Formula & Space group & Case & Theory & Remark & Result \\
\hline
TaC & Fm-3m & dissolved Hf, rich limits set by the pure elements or spontaneous vacancies, ignoring other compounds & DFT-r2SCAN & this method missed its lab check & Q (V_Ta mechanism, equilibrium, Ta-rich, from the most stable site) 8.20 eV; Q (V_Ta mechanism, equilibrium, C-rich, from the most stable site) 7.57 eV \\
Ta2C & P-3m1, no. 164 & solute Sb atoms, rich limits from the elemental reference phases or the onset of spontaneous vacancy formation, neglecting secondary compound phases & PBEsol on r2SCAN geometries & the same calculation in r2SCAN missed its lab check & Q (V_Ta mechanism, equilibrium, Ta-rich, from the most stable site) 8.80 eV; Q (V_Ta mechanism, equilibrium, C-rich, from the most stable site) 7.80 eV \\
TaN & P-6m2 & dissolved Hf, rich limits set by the pure elements or spontaneous vacancies, ignoring other compounds & RPBE on r2SCAN geometries & the same calculation in r2SCAN missed its lab check & Q (V_Ta mechanism, equilibrium, Ta-rich, from the most stable site) 6.41 eV; Q (V_Ta mechanism, equilibrium, N-rich, from the most stable site) 4.52 eV \\
Ta2N & P-31m, no. 162 & solute Ga atoms, rich limits from the elemental reference phases or the onset of spontaneous vacancy formation, neglecting secondary compound phases & DFT-r2SCAN & this method missed its lab check & Q (V_Ta mechanism, equilibrium, Ta-rich, from the most stable site) 5.74 eV; Q (V_Ta mechanism, equilibrium, N-rich, from the most stable site) 4.20 eV \\